{"compound": "bare Cu(111) slab", "system": "surface Cu atom (bonded to 9 Cu, and to C of the adsorbate; 0.1 Å above the adsorbate-free surface's top heavy atom) beside reacted LaCp3 (split into C10H10La (on Cu) and C5H5 (on Cu)), at a coverage of 1.14/nm²", "method": "r²SCAN on r²SCAN+rVV10 geometries", "remark": "other products may be lower", "Cu Bader charge (ground state) [e]": 0.11, "Q_Bader of Cu (final state, incl. core-hole charge) [e]": 0.60}